First-principles data

crystal & symmetry & theory & result \\
\hline
Cs$_{2}$RbCa$_{2}$F$_{7}$ & #139 & r²SCAN & average Bader charge of Cs 0.90 e; average Bader charge of Rb 0.91 e; average Bader charge of Ca 1.66 e; average Bader charge of F -0.86 e \\
Sr$_{2}$Ag$_{6}$Zn$_{3}$ & #167 & r²SCAN & average Bader charge of Sr 1.41 e; average Bader charge of Ag -0.51 e; average Bader charge of Zn 0.08 e \\
Au$_{4}$Zn$_{3}$ & #139 & r²SCAN & average Bader charge of Au -0.44 e; average Bader charge of Zn 0.59 e \\
KCdPS4 & P21/m & r2SCAN+rVV10 & average Bader charge of K 0.85 e; average Bader charge of Cd 1.07 e; average Bader charge of P 1.63 e; average Bader charge of S -0.89 e \\
ScZr$_{4}$Ti & #15 & r²SCAN & average Bader charge of Sc 1.10 e; average Bader charge of Zr -0.22 e; average Bader charge of Ti -0.20 e \\
Na4U3MoN8 & R-3m & r²SCAN & average Bader charge of Na 0.85 e; average Bader charge of U 2.41 e; average Bader charge of Mo 1.67 e; average Bader charge of N -1.54 e \\
CoPtSb$_{6}$ & #12 & r2SCAN+rVV10 & average Bader charge of Co -0.18 e; average Bader charge of Pt -0.90 e; average Bader charge of Sb 0.18 e \\
Pd$_{8}$InGa$_{2}$ & #12 & r²SCAN & average Bader charge of Pd -0.27 e; average Bader charge of In 0.79 e; average Bader charge of Ga 0.70 e \\
Fe4GeAs3 & Pm & r²SCAN & average Bader charge of Fe 0.40 e; average Bader charge of Ge -0.13 e; average Bader charge of As -0.49 e \\
dicalcium ferrite & #46 & r2SCAN+U & average Bader charge of Ca 1.59 e; average Bader charge of Fe 1.82 e; average Bader charge of O -1.36 e \\
ScHfFeNi & #99 & r²SCAN & average Bader charge of Sc 1.45 e; average Bader charge of Hf 1.31 e; average Bader charge of Fe -1.36 e; average Bader charge of Ni -1.40 e \\
Tb$_{16}$B$_{4}$Br$_{23}$ & #12 & r2SCAN+rVV10 & average Bader charge of Tb 1.64 e; average Bader charge of B -2.33 e; average Bader charge of Br -0.74 e \\
La3Pd4Ag2 & C2/m & r²SCAN & average Bader charge of La 1.48 e; average Bader charge of Pd -0.88 e; average Bader charge of Ag -0.45 e \\
Na$_{2}$UPuBr$_{8}$ & #10 & r2SCAN+U & average Bader charge of Na 0.89 e; average Bader charge of U 2.05 e; average Bader charge of Pu 1.96 e; average Bader charge of Br -0.72 e \\
TiFeSi2 & Immm & r²SCAN & average Bader charge of Ti 1.35 e; average Bader charge of Fe -0.45 e; average Bader charge of Si -0.45 e \\
Sr2Pd5Sb3 & Ibam & r²SCAN & average Bader charge of Sr 1.44 e; average Bader charge of Pd -0.59 e; average Bader charge of Sb 0.02 e \\
RuOCl$_{2}$ & #71 & r2SCAN+rVV10 & average Bader charge of Ru 1.61 e; average Bader charge of O -0.84 e; average Bader charge of Cl -0.38 e \\
Tl$_{2}$AgBiCl$_{6}$ & #14 & r2SCAN+rVV10 & average Bader charge of Tl 0.77 e; average Bader charge of Ag 0.66 e; average Bader charge of Bi 1.72 e; average Bader charge of Cl -0.65 e \\
InAlAs2 & R3m & r2SCAN+rVV10 & average Bader charge of In 0.83 e; average Bader charge of Al 2.04 e; average Bader charge of As -1.44 e \\
PSe & P21/c & r2SCAN+rVV10 & average Bader charge of P 0.25 e; average Bader charge of Se -0.25 e \\
RhCu$_{4}$Zn & #12 & r²SCAN & average Bader charge of Rh -0.47 e; average Bader charge of Cu 0.04 e; average Bader charge of Zn 0.32 e \\
HfTiBi$_{4}$ & #97 & r2SCAN+rVV10 & average Bader charge of Hf 1.13 e; average Bader charge of Ti 1.02 e; average Bader charge of Bi -0.54 e \\
La3AuGa2 & P4/mmm & r²SCAN & average Bader charge of La 1.29 e; average Bader charge of Au -1.40 e; average Bader charge of Ga -1.24 e \\
WNi$_{5}$Zn$_{4}$ & #123 & r²SCAN & average Bader charge of W 0.50 e; average Bader charge of Ni -0.28 e; average Bader charge of Zn 0.22 e \\
CoNi$_{2}$CuN & #123 & r²SCAN & average Bader charge of Co 0.60 e; average Bader charge of Ni 0.35 e; average Bader charge of Cu -0.01 e; average Bader charge of N -1.29 e \\
Pd$_{4}$Cu$_{3}$Au & #51 & r²SCAN & average Bader charge of Pd -0.15 e; average Bader charge of Cu 0.28 e; average Bader charge of Au -0.24 e \\
Zr2Au3 & I4/mmm & r²SCAN & average Bader charge of Zr 1.70 e; average Bader charge of Au -1.13 e \\
Tl$_{2}$OsBr$_{4}$F$_{2}$ & #12 & r2SCAN+rVV10 & average Bader charge of Tl 0.75 e; average Bader charge of Os 1.60 e; average Bader charge of Br -0.44 e; average Bader charge of F -0.66 e \\
CoPd & #166 & r²SCAN & average Bader charge of Co 0.30 e; average Bader charge of Pd -0.30 e \\
monosodium cyanamide & #57 & r²SCAN & average Bader charge of Na 0.88 e; average Bader charge of C 1.73 e; average Bader charge of N -1.52 e; average Bader charge of H 0.43 e \\
C$_{2}$H$_{6}$N$_{8}$O$_{5}$ & #2 & r2SCAN+rVV10 & average Bader charge of C 0.45 e; average Bader charge of H 0.44 e; average Bader charge of O -0.60 e; average Bader charge of N -0.07 e \\
TlGeICl$_{2}$ & #8 & r2SCAN+rVV10 & average Bader charge of Tl 0.75 e; average Bader charge of Ge 1.03 e; average Bader charge of I -0.48 e; average Bader charge of Cl -0.65 e \\